Ti$_4$Mo$_3$ (C2/m) | r2SCAN+SOC (remark: doubtful: it includes the strain energy of another functional's geometry) | E$_{form}$ -0.11 eV atom⁻¹
Ti$_2$V$_2$Mn (I4/mmm), (110) facet, slab thickness = 6.4 Å | r²SCAN (remark: doubtful) | DOS within ~0.2 eV of E$_F$ 1.063 states/eV per atom | spin polarisation of the electronic states near the Fermi level -24.94 % | maximum local spin moment 3.285 Bohr magnetons
ordered Ti$_5$Ge$_{1.5}$Si$_{1.5}$ (Amm2) | PBEsol | DOS within ~0.4 eV of E$_F$ 0.716 states/eV per atom
Pu$_2$Pt$_2$In (P4/mbm), (100) facet, slab thickness = 3.8 Å | PBEsol (remark: not the ground state) | theoretical energy band gap 0.00 eV
CsFeF$_4$ (P4/nmm), Cs-site Rb (site 2 of 2), site fraction 1/4 | r²SCAN (remark: not the ground state) | ΔE$_{sub}$ 0.06 eV
GeTe$_2$ (I$\bar{4}$2d), (110) facet, slab thickness = 8.3 Å | BEEF-vdW | ionization potential 4.54 eV
Pt$_3$Ag$_2$ (I4/mmm) | PBEsol | lowest Γ-point phonon frequency excluding acoustic modes (imaginary reported as negative) 60.70 cm-1
IrRhCo$_2$ (I$\bar{4}$m2), neutral Ir vacancy defect, 36-atom supercell, elemental reference states | PBEsol | E$_{form}$ 2.19 eV